Calculated properties

Crystal	Space group	System	Functional	Remark	Result	experiment
LiFeHf2O6	R3	-	PET-OMat-S (machine-learned potential)	-	Hill-averaged shear modulus GH 66.90 GPa; E_VRH 172.3 GPa; elastic stiffness constant C11 256.3 GPa; elastic stiffness constant C12 113.0 GPa; elastic stiffness constant C13 70.85 GPa; elastic stiffness constant C33 211.8 GPa	-
tungsten trisulfide	Pm-3m	-	PET-MAD-S 1.6 (machine-learned potential)	-	bulk modulus B0 120 GPa	-
Au1 In1 S1 Se1	R3m	at 4 GPa	GGA-PBE	-	density of states within about 0.2 eV of the Fermi energy 0.454 states/eV per atom; mean magnitude of the group velocity on the Fermi surface 5.545 10⁵ m/s	-
Cd2 Se1 Te1	P-4m2	-	GGA-PBEsol	-	volume 31 A^3/atom	-
Mn6ZnGeC2	P4/mmm	+4.5% shear strain between [100] and [001]	GGA-PBEsol	-	magnetic moment 0.8 μB per atom	-
WTaS4	P-3m1	-	GGA-PBE	doubtful: it includes the strain energy of another functional's geometry	ΔEf -1.0 eV/atom	-
Al1 As1 B1 N1	R3m	on the lattice of GaBNAs	SCAN	-	theoretical min. direct gap 0.945 eV	-
CuFeCl4	Cmmm	-	GGA-PBE	-	density of states within about 0.2 eV of the Fermi energy 0.645 states/eV per atom; spin polarization P close to the Fermi level -7.95 %; max. atomic spin moment ms 3.794 μ_B	-
B2NP	P-6m2	at 4.5 GPa	r2SCAN+rVV10	-	direction-averaged hole mass mh (harmonic mean) 0.107 m₀	-
Al1 Nb1 O8 Si2	I-4m2	-	MACE-MPA-0+D3(BJ) (machine-learned potential)	-	volume 10 A^3/atom	-
Hf1 O4 Zr1	P-4m2	at 9 GPa	PET-OMAD-S (machine-learned potential)	-	minimum optical phonon frequency ω_min at the Γ point (imaginary modes negative) 131.7 cm-1	-
Cd1 Cl6 Pb2	P3m1	-	DFT-LDA	-	minimum optical phonon frequency ω_min at the Γ point (imaginary modes negative) 21.08 cm-1	-
hexagonal rhenium diboride	-	-	MACE-MPA-0 (machine-learned potential)	-	ΔEf -0.4 eV/atom	-
Ba1 Cr4 O8 Sr1	Immm	-	PBE+U	-	cell parameter a 3.959 Å; lattice parameter b 8.462 Å; lattice parameter c 12.00 Å	-
wolframite-type ScTaO4	P2/c	-	HSE	-	theoretical min. direct gap 5.761 eV	-
Cd1 Mg2 O5 Zn2	Imm2	-	GGA-PBEsol	-	elastic Debye temperature θD 382.5 K	-
Ru1 Si2	Fm-3m	-	PW91	-	volume 15 A^3/atom	-
Sn4S2SeTe	-	sheet	GGA-PBE	-	theoretical min. direct gap 1.051 eV	-
2H-silicon carbide	P63mc	started as wurtzite	DFT-LDA	-	theoretical bandgap 2.2 eV	band gap = 3.33 eV (2H)
Ni1 Si2 Ta2 V1	Amm2	at 6 GPa	DFT-LDA	-	volume 13 A^3/atom	-
rutile tin dioxide	P42/mnm	+0.5% biaxial strain in the (001) plane	GGA-PBE	-	cell parameter a 4.856 Å; lattice parameter c 3.232 Å; mass density 6.567 g cm⁻³; ⟨dNN⟩ 2.092 Å; shortest Sn nearest-neighbour distance 2.092 Å; distance from Sn to its farthest first-shell neighbor 2.106 Å	unstrained SnO2 (P42/mnm): density = 6.95 g/cm³ (298 K); unstrained SnO2 (tetragonal, P42/mnm): a = 4.737, c = 3.185 Å
Ba1 Hf3 O9 Sr2	P4/mmm	-	r²SCAN	-	mass density 7.824 g cm⁻³; ⟨dNN⟩ 2.225 Å; cell parameter a 4.125 Å; lattice parameter c 12.38 Å; mean distance d_avg of the 6 nearest atoms from the Hf site 2.062 Å	-
Ge2 S1 Te1	Pm	+1.6% biaxial strain in the (001) plane	PET-OMat-S (machine-learned potential)	without LO-TO splitting	highest optical phonon frequency at Γ 262 cm-1	-
Sr2Ag5Zn5	P6mm	+1.5% biaxial strain in the (0001) plane, other dimensions held	GGA-PBE	-	⟨dNN⟩ 2.807 Å; shortest Sr nearest-neighbour distance 3.363 Å; distance from Sr to its farthest first-shell neighbor 3.695 Å	-